Simulation summary

| compound | space group | functional | computed E_gap [eV] |
|---|---|---|---|
| BaCd₂O₄Tl₂ | C2/m, No. 12 | MS1 | 1.0 |